HSE predicts that InScO₂ (R-3m) has a computed Eg of 0.00 eV.
HISS predicts that Sc3As2Bi (P-3m1) has a mean density of states in a window of roughly ±0.2 eV centred on EF of 0.161 states/eV per atom.